First-principles data

[rev-vdW-DF2] N in place of one Ti atom 0.4 Å below the Si/Ti-terminated TiSi(210) surface, axes b < c < a, N relaxes off the site: height of N above the clean surface's top atoms = -1.55 Å, displacement of N from the lattice site = 1.64 Å, distance from N to the nearest Si = 1.92 Å, distance from N to the nearest Ti = 2.00 Å, Bader charge of N = -1.87 e, largest displacement of a host atom = 0.37 Å
[r2SCAN] amorphous multicomponent oxide with In, Ga and Zn cations in a mole ratio of 1:1:2, O atom (bonded to 1 In, 1 Ga and 2 Zn; 3.80 Å from the defect) at interstitial H (charge +1; as a hydroxyl; nearest metals Zn at 2.3 Å, Ga at 2.4 Å, Ga at 2.7 Å, Zn at 2.9 Å and Zn at 3.1 Å) (remark: such values missed their lab check; a learned potential made the glass; includes a lasting rearrangement of the glass): quadrupole coupling C_Q of ¹⁷O = -2.31 MHz, field-gradient asymmetry η = 0.64
[ωB97M-V//ωB97X-D3(BJ)] the gas-phase dissociative ionization e⁻ + InMe2Cl → InMeCl⁺ + CH3 + 2 e⁻ (remark: not checked against measurements): thermochemical threshold energy at 0 K = 9.62 eV
[r²SCAN-D4//ωB97X-D3(BJ)] Br–H bond cleavage on electron attachment to gas-phase HBr giving H⁻ and neutral Br (remark: not checked against measurements): thermochemical threshold energy at 0 K = 3.01 eV
[PBEsol ΔSCF on r²SCAN+rVV10 geometries] Ru(0001)-(2×2) with 0.25 ML of O in hcp sites, C atom (in CH3; bonded to 3 H, and to 3 Ru of the surface) of reacted AlHMe2 (split into CH4Al (on O and Ru) and CH3 (on Ru)), θ = 0.99 nm⁻² (remark: its lab check passed, but had no case like this; other products may be lower): core-level C 1s binding energy (from the Fermi level, calibrated to one measured line) = 284.04 eV
[r²SCAN+rVV10] mono-H-terminated Si(111), one H per top-layer Si, etch step (*Si)3SiH + H2O2(g) → (*Si)3Si(OH) + H2O(g) (H2O2 replacing H), surface area of 1.15 nm² per cell: length of the new Si-O bond in the product = 1.66 Å
[LAK on r²SCAN geometries] amorphous In-Ga-O with In:Ga = 1:5, Ga atom (bonded to 5 O; 3.05 Å from the defect) at interstitial H (charge -1; as a hydroxyl; nearest metals Ga at 2.5 Å, In at 2.6 Å, Ga at 2.7 Å, Ga at 3.0 Å and Ga at 3.1 Å) (remark: such values missed their lab check; a learned potential made the glass; metals trap two of the electrons, and in HSE06 such forms are almost never as stable as charge +1): quadrupole coupling C_Q of ⁷¹Ga = 17.4 MHz
[r²SCAN-D4/SMD//B3LYP-D4 with 12 explicit outer waters] the aqueous equilibrium [Cu(H2O)4]⁺ + C3H3NS ⇌ [Cu(C3H3NS)(H2O)3]⁺ + H2O, ligand, in any protonation state: thiazole (remark: the same calculation in ωB97M-V/SMD missed its lab check; the method's mean absolute error on like measurements is 1.9 log units): log10 of the binding constant at 25 °C = 6.8
[r²SCAN-D4/SMD//B3LYP-D4] splitting of the Ge-Ge bond by HF under aqueous conditions in the GeH(OH)₂-GeH₃ cluster representing germanium, 1 M etchant, 3 more waters treated explicitly, associative channel (remark: this method missed its lab check; in ωB97M-V/SMD it lies below a neighboring minimum, so is no barrier from that side): Gibbs energy of the first transition state relative to the separated reactants (Ge-F forms and 2 H transfers, 25 °C) = 43.7 kJ/mol, Gibbs energy of the third transition state relative to the separated reactants (H transfer, 25 °C) = 114.4 kJ/mol
[r²SCAN+rVV10] antimony-doped ZrO₂, monoclinic P21/c polymorph, 18.8% cation-site substitution, 4.69% of O sites vacant as compensation, relaxed lattice parameters and positions (zero stress), one Zr₂₆Sb₆O₆₁ SQS, no configurational averaging: effective coordination number of Sb = 4.0, mean bond length of Sb = 2.087 Å, effective coordination number of Zr = 6.5, mean bond length of Zr = 2.136 Å, effective coordination number of O = 3.2, mean bond length of O = 2.133 Å
[r²SCAN+rVV10] single Co adatom on monolayer h-BN (remark: this method missed its lab check on barriers): hopping diffusion barrier in the easiest direction = 0.135 eV
[ωB97M-V//ωB97X-D3(BJ)] gas-phase ion-pair formation e⁻ + MeN=CH2 → H2CN⁺ (rearranged) + CH3⁻ + e⁻, parent molecule: N-methylmethanimine (remark: not checked against measurements): thermochemical threshold energy at 0 K = 10.41 eV